Computed values

crystal & symmetry & expt. & theory & modulus of rigidity (G) [GPa] & modulus of elasticity [GPa] \\
\hline
Ca₂BAsN₄ & I4̄ & - & r²SCAN & 90 & 226 \\
Ir7PtBi6Sb3S7 & R3 & - & r2SCAN+rVV10 & 80 & 201 \\
Sr7Ru3O13 & Pbam & - & r²SCAN & 64 & 167 \\
Mg3Zr9C2N10 & P-3m1 & - & GGA-PBEsol & 177 & 427 \\
Cu₁₃Mg₆Co₄Sb₃O₂₆ & R3 & - & r2SCAN+U & 56 & 147 \\
Li₂MgB₂ & R3̄m & - & r2SCAN+rVV10 & 35 & 85 \\
LiSi₂As₃ & Cmc2₁ & - & r²SCAN & 32 & 80 \\
ThPtBi & F4̄3m & - & r2SCAN+rVV10 & 16 & 46 \\
CaZn₂Al₂Ge₂ & P6̄m2 & - & r²SCAN & 47 & 112 \\
Tl₂NiMnO₆ & R3 & - & r2SCAN+U & 72 & 186 \\
ordered CaTa₀.₅Nb₀.₅O₂F & Pma2 & - & r²SCAN & 73 & 187 \\
Ag3Sn & P63/mmc & Ag3Sn (Pmmn): Young's modulus = 78.9 GPa (nanoindentation) & r2SCAN+rVV10 & 29 & 80 \\
Fe₃Pd & Fm3̄m & - & r²SCAN & 68 & 180 \\
Ti₄InC₃ & P6₃/mmc & - & r²SCAN & 135 & 323 \\
Sc3P2S & Immm & - & r²SCAN & 74 & 180 \\
Na₂MnTiS₄ & P2/m & - & r²SCAN & 34 & 84 \\
ScHfCAs & P6₃mc & - & r2SCAN+rVV10 & 81 & 207 \\
tetragonal molybdenum dioxide & - & - & r2SCAN+U & 100 & 263 \\
AuCu3-type YIn₃ & Pm3̄m & - & r²SCAN & 28 & 72 \\
LiCa₃Ni₈O₁₆ & P1 & - & r²SCAN & 79 & 206 \\
LiMg8Cu8Sn4Ge4 & F-43m & - & r2SCAN+rVV10 & 40 & 102 \\
FeNi2Pt & Cmcm & - & r²SCAN & 88 & 234 \\
Ni₃PdCd₂Ga₂ & P4/mmm & - & GGA-PBEsol & 50 & 135 \\
W₂CuAl₅ & P4̄m2 & - & r²SCAN & 116 & 283 \\
MgNi₄As₂ & P4₂/mnm & - & r²SCAN & 42 & 116 \\
AlCr₂Te₄ & Fd3̄m & - & r²SCAN & 22 & 58 \\
ordered BiTe₀.₅Se₀.₅ & R3̄m & - & r2SCAN+rVV10 & 13 & 36 \\
Mn5FeAs4 & C2/m & - & r²SCAN & 39 & 99 \\
BiCuSn₃Se₅ & P3m1 & - & r²SCAN & 25 & 64 \\
GaSiPN4 & R-3 & - & r²SCAN & 112 & 290 \\
CaCuZnAl₃ & P6̄m2 & - & r²SCAN & 52 & 127 \\
RaGeO₃ & P6₃/mmc & - & r²SCAN & 30 & 81 \\